Calculated properties

HSE06+rVV10 on r²SCAN+rVV10 geometries run on one Ca atom on free-standing monolayer 1H-MoS2 with a 21.8° tilt boundary of pentagons and heptagons, with Mo-Mo bonds, where it lands, in a periodic sheet of 120 atoms (remark: the cell has a second, opposite boundary) finished: highest filled level relative to the vacuum (on the atom's side) = -5.34 eV, lowest empty level relative to the vacuum (on the atom's side) = -4.63 eV